Computed values

a free-standing (001) film of 6 cation layers cut from polar orthorhombic (Pca21) Hf0.5Zr0.5O2, polar axis c, Hf and Zr in alternate planes, 1×2 cell, with 2 × (OH⁻ added on the positive face and H⁺ added on the negative face), doped with 1 Be for Hf and 1 O vacancy per 53 Å² cell, dopants in the outermost cation layer at the polarization's positive face
functional: r2SCAN on r2SCAN+rVV10 geometries
remark: the same calculation in r2SCAN+rVV10 missed its lab check; includes a lasting rearrangement of the host; the doped film is only metastable with the dopants in the middle; includes a rearrangement of a face with the dopants in the middle
E(Be at site) − E(Be at mid-film), negative if favorable: -1.145 eV per Be